Cu2ZnSnS2Te2 in No. 42 by DFT-PBEsol (remark: without LO-TO splitting) → top optical phonon 281 cm-1